At the HISS level, an As vacancy near the interface of Al2O3 on As-terminated GaAs(001) (9.4 Å into the GaAs from interface 1, the upper As-terminated (001) face of GaAs against Al2O3, at a site bonded to 4 Ga) (remark: one site in one model; one charge is only metastable; the same calculation in HSE06 missed its lab check) shows a transition level above valence band of GaAs (+2/+1) of -0.02 eV.